Simulation summary

hybrid DFT (HSE06) gives the neutral Sn vacancy in ordered Sn₀.₅Ge₀.₅Se₂ (space group I4̄, No. 82) (biaxial ε∥ = +0.8% on (001), 30 atoms/cell) a calculated largest energy gap near the Fermi level of 1.558 eV and a calculated E_gap (HOMO-LUMO) of 1.558 eV. PBE+D3(BJ) predicts that an I atom occupying a Se lattice site (site 2 of 4) in 4H-niobium(IV) selenide (space group P6̄m2, No. 187) (sublattice concentration 1/24) (remark: doubtful) has an average DOS within approximately ±0.4 eV of the Fermi level of 0.686 states/eV per atom. DFT (PBE) gives a neutral Li interstitial in GeSi5N8 (space group I-4) (28-atom cell, from the pure elements) a defect formation energy of 3.87 eV. DFT (PBEsol) gives a (001) film of Hf2Au (about 12 Å thick, with Zr for the outermost Hf) an electron work function of 4.06 eV.